{"compound": "hexagonal ZrNbGaC", "space_group": "P-6m2", "method": "PBEsol+DMFT", "largest lasting moment of a d shell in the paramagnet [μB]": 0.060, "largest instantaneous moment of a d shell [μB]": 1.694, "mass enhancement of the quasiparticles": 1.036}
{"compound": "rhombohedral Hg5Se4Te", "space_group": "R3m", "system": "+2.4% strain applied along the [0001] axis", "method": "DFT-r2SCAN", "mean transverse strain [%]": -0.738}
{"compound": "SnSiO4", "space_group": "P-421m", "method": "GW (G0W0 from HSE06)", "calculated band gap [eV]": 4.99}
{"compound": "orthorhombic VCr3B2", "space_group": "Fmm2", "method": "DFT-r2SCAN", "density of states within about 0.4 eV of the Fermi level [states/eV per atom]": 0.711, "highest zone-centre vibration of the computed cell [cm⁻¹]": 685.8}
{"compound": "Cs2SeI4", "space_group": "I4/mmm", "method": "HISS", "bulk modulus [GPa]": 7}
{"compound": "tetragonal MoTaO4", "space_group": "P-42_1m", "method": "SCAN", "calculated band gap [eV]": 0.00}
{"compound": "orthorhombic GaCl", "space_group": "Cmcm", "system": "+1.6% strain applied along the [001] axis", "method": "TM", "remark": "doubtful: the gap is so narrow that the bands may be crossed or inverted", "calculated smallest direct gap [eV]": 0.268}
{"compound": "Ti3TaNb2W3Al3", "space_group": "Imm2", "method": "DFT-r2SCAN", "longest distance from Ta to its first shell of neighbours [Å]": 2.774}